Calculated properties

Q: What does DD-RSH-CAM give for F$_{i}$ in zeta-niobium pentoxide (remark: a lower state may be missing; a further charge may be stable; this method missed its lab check)?
A: The lowest stable net charge is -1 e.

Q: What does binary-encounter-Bethe (BEB) theory on G0W0 levels//ωB97X-D3(BJ) give for gaseous AlF2Cl (name: chlorodifluoroaluminium) (remark: not checked against measurements)?
A: The electron energy at which the ionization cross section peaks is 88 eV.

Task: estimate the ωB97M-V/SMD//B3LYP-D4 result for the wet-etch step in which H$_{3}$PO$_{4}$ in water breaks the W-O bond of the WO$_{3}$ cluster model WO$_{2}$(OH)-OWO$_{2}$OH (no extra explicit waters, [etchant] = 1 mol/L, route where the incoming group first coordinates the metal) (remark: this method missed its lab check; includes the metal's uptake of water; the metal may hold too few waters; forms with a further bridge, which can be much lower, were left out).
Answer: ΔE$_{elec}$ of the reactant complex vs. separated reactants -58.7 kJ/mol, electronic energy ΔE of the first TS (formation of the tungsten-oxygen bond) with the isolated reactants as zero -56.3 kJ/mol, electronic energy of the 1st intermediate (target bond intact, non-water ligand added to the metal) minus the sum of the electronic energies of the isolated reactants -80.7 kJ/mol, electronic energy of TS2 (W–O bond formation) relative to separated reactants -68.0 kJ/mol, ΔE$_{el}$ of INT2 vs. separated reactants (scissile bond intact, new non-aqua ligand on the metal) -79.9 kJ/mol and ΔE$_{el}$ of the W–O bond-breaking transition state TS3 vs. separated reactants -52.1 kJ/mol

Task: estimate the DFT (LDA) result for La-substituted polar orthorhombic HfO$_{2}$ with La on 6.25% of cation sites and 1.56% of the O sites vacant to compensate it (+3% biaxial strain relative to the polar phase's (111) plane, lowest-energy orientation for this phase, one Hf$_{30}$La$_{2}$O$_{63}$ SQS cell) (remark: not checked against measurements).
Answer: shortest lattice parameter of the pseudocubic cell 5.070 angstrom, pseudocubic lattice parameter b$_{pc}$, with a$_{pc}$ ≤ b$_{pc}$ ≤ c$_{pc}$ 5.088 angstrom and longest edge of the pseudocubic cell 5.272 angstrom

Task: estimate the r²SCAN with a full core hole result for an O atom (neighbours Ga at 1.89 Å (which has 5 O), Zn at 2.00 Å (4 O), In at 2.09 Å (6 O)) in amorphous InGaZnO_x (In/Ga/Zn molar ratio 3/1/1) (quenched, defect-free, sample ID 6, 1 eV broadening applied, energy calibrant: measured ZnO peak) (remark: not checked against measurements; a learned potential made the glass).
Answer: X-ray absorption cross-section σ at O K-edge peak 1 of 3 0.92 Mb, maximum cross-section σ$_{max}$ of O K-edge absorption peak 2 of 3 0.84 Mb and O K-edge XANES peak cross-section (peak 3 of 3) 0.39 Mb

Task: estimate the DFT (r2SCAN) result for a Ga atom (bonded to 4 O; to 5 O without the defect; 2.45 Å from the defect) at an O vacancy holding one H (charge -1; as H on metal; the missing O was bonded to 2 In and 2 Ga; nearest metals Ga at 1.8 Å, In at 2.4 Å, Ga at 2.5 Å, In at 3.1 Å and In at 3.3 Å) in amorphous InGaZnO_x (In/Ga/Zn molar ratio 2/3/1) (remark: such values missed their lab check; a learned potential made the glass; it may ionize in a larger cell; metals trap two of the electrons, and in HSE06 such forms are almost never as stable as charge +1).
Answer: C_Q(⁷¹Ga) -10.5 MHz and asymmetry η$_{Q}$ of the quadrupole coupling tensor 0.83

Q: What does DD-r²SCAN give for a H$_{i}$-O$_{i}$ pair in m-hafnium oxide (M$_{tot}$ = 1 μ_B at q = 0, M$_{tot}$ = 0 μ_B at q = -1) (remark: one charge is never the lowest (negative U))?
A: The charge-state transition level (-/0) referenced to the VBM is 2.09 eV and the charge-state transition level (-/0) under the CBM is 4.49 eV.

Q: What does RPBE//rev-vdW-DF2 give for the reaction Ir(Me-amd)(CO)2* → Ir(Me-amd)(CO)* + CO* on Ir(111) precovered with 5.0 C2H5 per nm² (1.61 nm² cell, Me-amd: N,N'-dimethylacetamidinate)?
A: The saddle-point energy with respect to the gaseous reactant is 2.41 eV and the transition-state energy relative to that on the clean surface, both referenced to the gas phase is 3.05 eV.

Q: What does DD-r²SCAN give for Pt on Si's site in 3C-SiC (F-43m) (net spin 0 μB at charge +2 and 1 μB at charge +1) (remark: the same atoms are lower as another defect)?
A: The mass-weighted structural difference ΔQ = (Σ m$_{i}$ ΔR_i²)^½ between charge states +2 and +1 is 0.74 amu^½ Å and the largest atomic displacement between the +2 and +1 charge states is 0.06 angstrom.

Q: What does LAK with a full core hole on r²SCAN geometries give for an O atom (neighbours Ga at 1.82 Å (which has 4 O), Ga at 1.92 Å (5 O), Ga at 2.02 Å (5 O)) in a-In-Ga-O (cation ratio In:Ga = 1:5) (quenched, defect-free, sample ID 8, 1 eV broadening applied, energy calibrant: measured ZnO peak) (remark: not checked against measurements; a learned potential made the glass)?
A: The X-ray absorption cross-section σ at O K-edge peak 1 of 3 is 1.21 Mb, the maximum cross-section σ$_{max}$ of O K-edge absorption peak 2 of 3 is 0.69 Mb and the O K-edge XANES peak cross-section (peak 3 of 3) is 0.43 Mb.

Q: What does PBEsol ΔSCF on HSE06 geometries give for an added Cl atom (bonded to 1 Si at 2.00 Å; 5.1 Å into the amorphous SiO2 from the interface) at a Si dangling bond (backed by three O) with added Cl (charge 0; 5.7 Å into the amorphous SiO2 from the interface) in a stack of nitrided SiO2 on Si(001) (remark: atoms' shifts narrowly missed their lab check; one small model of the interface)?
A: The Cl 2p3/2 BE (vs. Si VBM, calibrated to one measured peak) is 199.85 eV.

Task: estimate the r²SCAN+rVV10 with PBEsol's Born charges and ε∞ result for K_Sr–V_O co-doped perovskite SrZrO$_{3}$ (2 K_Sr and 1 V_O in 8 formula units) (minimum-energy configuration among those sampled, fully optimized, Pm symmetry, a ≤ b ≤ c in pseudocubic notation, monodomain, clamped-cell response at 0 K) (remark: not checked against measurements; the cell is polar, so this may be a frozen ferroelectric's response).
Answer: dielectric constant along a between fields of ±1 MV/cm 34.0, dielectric polarisation induced along a by a 1 MV cm⁻¹ field in the lower-permittivity sense 2.86 μC/cm2, energy-storage density W at E = 1 MV/cm (E ∥ a, stiffer sense) 1.41 J/cm³, change in a-axis polarization from 0 to 1 MV/cm for the field polarity with the larger response 2.99 μC/cm2 and dielectric energy density under 1 MV/cm applied in the more polarizable sense along a 1.51 J/cm³